At the DFT (r2SCAN) level, a neutral vacant Sr site in cubic SrSi$_{2}$ (24-atom cell) shows a mean outward shift of the defect site's first shell of neighbours of 0.053 Å and a largest shift of a host atom of 0.159 Å.
According to DFT (LDA), a 2D form of alpha-ZrNBr (1 layer) has a cleavage energy of 0.2 J/m2.
When Sb (rhombohedral, R-3m) is measured, the work function is 4.55 eV. According to PBEsol+D3(BJ), the (11-20) surface of rhombohedral Sb (space group R-3m) (8.8 Å film) has a work function of 4.2 eV.
At the DFT (PBE) level, the (010) surface of Hg2SSe (space group Cm) (6.4 Å film) shows an electron affinity of 4.4 eV.
At the PBE0@PBE level, rhombohedral SnIn$_{2}$GeO$_{6}$ (space group #146) shows a theoretical band gap of 2.9 eV.
At the MACE-MPA-0 (machine-learned potential) level, orthorhombic IrPtGe$_{2}$ (space group #31) shows a bulk modulus of 164 GPa.
According to SevenNet-0 (machine-learned potential), FeCoNi (space group I4mm) (remark: doubtful: it relaxed to a cell whose proportions differ from the given one's by over 8%) has a volume of 11 Å³/atom.
According to revTPSS, monoclinic Hf$_{3}$Zr$_{5}$C$_{2}$N$_{6}$ (space group #6) (remark: doubtful: it includes the strain energy of another functional's geometry) has a formation energy of -1.7 eV/atom.
According to PET-OMAD-S (machine-learned potential), a Mg substitutional on Si (next to 1 Ge and 3 Si) in trigonal ordered Ge$_{0.25}$Si$_{0.75}$ (space group #156) (1 in 27) has a substitution energy of 1.8 eV.
According to PBE+D3(BJ), a 2D form of Ge$_{3}$H (with Br for the outermost H) has an ionization energy of 5.5 eV.
At the DFT (PBEsol) level, the rhombohedral Ga$_{2}$Al$_{3}$As$_{4}$Sb (11-20) surface (space group #160) (6.1 Å film) shows a mean distance to the nearest neighbour of 2.464 Å, a distance between the film's outermost nuclei of 4.934 Å and a shortest distance between two atoms of 2.427 Å.
According to DFT (PBEsol), a 2D form of Ge$_{2}$SiH (with Br for the outermost H) has an electron affinity of 4.7 eV.
At the DFT (PBE) level, a sheet of In2SeS (remark: doubtful) shows an electron affinity of 4.7 eV.
At the PET-MAD-S 1.6 (machine-learned potential) level, a neutral vacant Ti site (site 2 of 2) in orthorhombic ordered Zr$_{0.5}$Ti$_{0.5}$N (space group #65) (32-atom cell, from the pure elements) shows a formation energy of 3.1 eV.
According to DFT (LDA), the orthorhombic FeB (001) surface (space group #62) (7.9 Å film) has a spin polarisation near the Fermi level of -53.70 % and a largest spin moment on one atom of 1.625 μB.
At the DFT (PBE) level, a P substitutional on O (site 2 of 2) in tetragonal SrTiO$_{3}$ (space group #123) (under +1% of biaxial strain in the (001) plane, 1 in 18) shows a net spin moment of the cell of 1 μB and a largest spin moment on one atom of 0.782 μB.
At the r2SCAN+rVV10 level, a Br substitutional on Te (next to 3 Ge and 3 In) in rhombohedral GeIn$_{2}$Te$_{4}$ (space group #160) (6.25% Br) (remark: doubtful: the average over energy may be far from the value at the Fermi level itself, and can even change the other way) shows a density of states within about 0.4 eV of the Fermi level of 0.223 states/eV per atom.
According to DFT (PBE), tetragonal TiHf$_{2}$C$_{2}$N (space group #107) has a density of states within about 0.4 eV of the Fermi level of 0.235 states/eV per atom.
At the DFT (PBEsol) level, the rhombohedral AgAl (11-20) surface (space group #166) (8.8 Å film) shows a work function of 4.5 eV.
At the revPBE level, hexagonal SrTiTe$_{3}$ (space group #194) shows a density of states within about 0.4 eV of the Fermi level of 0.490 states/eV per atom.
According to DFT (PBEsol), the orthorhombic ordered Cd$_{0.5}$Hg$_{0.5}$Te (100) surface (space group #31) (9.2 Å film) has a mean distance to the nearest neighbour of 2.769 Å, a distance between the film's outermost nuclei of 7.328 Å and a shortest distance between two atoms of 2.752 Å.
According to DFT (PBEsol), monoclinic Sc$_{4}$PdPtCd$_{2}$Zn$_{4}$ (space group #8) has an energy of mixing from Sc2PtCdZn2 and Sc2PdCdZn2 in the Amm2 structure of 0.151 meV/atom.
At the DFT (PBEsol) level, Mn2CoNi (space group P4/mmm) (remark: without LO-TO splitting) shows a highest zone-center phonon frequency of 299 cm-1.
According to DFT (LDA), a neutral Bi-on-Fe antisite in rhombohedral BiFeO$_{3}$ (space group #161) (30-atom cell) has a net spin moment of the cell of 5 μB and a largest spin moment on one atom of 3.910 μB.